Calculated properties

Calculations on the reaction Ru(acac)3* → Ru(CH3C(O)CHC(CH2)O)(acac)2* + H* on Ru(10-15) precovered with 5.9 Si per nm² (1.69 nm² cell, acac: acetylacetonate) with rev-vdW-DF2 (remark: this method missed its lab check on clean surfaces' barriers) yield an activation barrier from the adsorbed reactant of 0.35 eV and an energy of the transition state relative to the gas-phase reactant of -1.53 eV. With PBE0-D3(BJ) on r2SCAN+rVV10 geometries, we obtain for the reaction Si-N + CH3OH → Si-OCH3 + H-N of one molecule with one Si-N bond in amorphous Si2N2O (lowest found in a search over such bonds) (remark: barely checked against measurements; a learned potential made the glass; probably about 0.2 eV too low, to judge by coupled cluster on molecules; the attacked bond doesn't fully break) a transition-state energy (relative to the free gas and the empty glass) of 0.89 eV.